- Zr4RuCu (Cmmm): PBEsol compression modulus 136 GPa
- ordered BaAl₂Si₁.₅Ge₀.₅ (P-4m2): HSE06 lowest ω_opt(Γ) (< 0 if imaginary) 64.97 cm^-1
- ordered La₃As₁.₅P₀.₅ (Cm), +1% uniaxial strain along [100]: r²SCAN lowest ω_opt(Γ) (< 0 if imaginary) 59.46 cm^-1
- Cu5SnSi (P4/mmm): PBEsol electronic DOS in a window of about ±0.2 eV centered on the Fermi energy 0.275 states/eV per atom, polycrystalline shear modulus in the Voigt-Reuss-Hill approximation 47.31 GPa, E_VRH 127.0 GPa, elastic stiffness coefficient c11 215.6 GPa, elastic stiffness coefficient c12 72.50 GPa, elastic stiffness coefficient c13 108.1 GPa